DFT results

BaHfSe3 [Amm2, #38] by HSE06 → strong optical absorption onset E_onset at 10 μm⁻¹ 1.789 eV, reflectivity at 589 nm 31.44 %, optical constant n at 589 nm 3.372, optical extinction coefficient at a wavelength of 589 nm 0.749, optical constant n at 193 nm 1.846, optical extinction coefficient at a wavelength of 193 nm 1.256
Al3B3N3SbP2 [P31m, #157], biaxially strained by +1.5% in the (0001) plane, cell otherwise fixed by evGW0@PBEsol → strong optical absorption onset E_onset at 10 μm⁻¹ 3.302 eV, reflectivity at 589 nm 24.07 %, optical constant n at 589 nm 2.925, optical extinction coefficient at a wavelength of 589 nm 0.048, optical constant n at 193 nm 2.476, optical extinction coefficient at a wavelength of 193 nm 1.681
magnesium orthogermanate [C2/m, #12], in the unit cell of Mg2SnO4 by HSE06 (remark: doubtful: a control may not isolate what it is meant to, or may not be quite as described) → strong optical absorption onset E_onset at 10 μm⁻¹ 5.478 eV, reflectivity at 589 nm 7.253 %, optical constant n at 589 nm 1.737, optical constant n at 193 nm 2.002, optical extinction coefficient at a wavelength of 193 nm 0.281; vs measured: unstrained Mg2GeO4 (spinel, Fd-3m): refractive index 1.768 (at 589 nm)
MnGa2Se4 [I-4], +1% uniaxial strain along [001] by r2SCAN → strong optical absorption onset E_onset at 10 μm⁻¹ 2.871 eV, reflectivity at 589 nm 24.23 %, optical constant n at 589 nm 2.936, optical extinction coefficient at a wavelength of 589 nm 0.076, optical constant n at 193 nm 2.140, optical extinction coefficient at a wavelength of 193 nm 1.836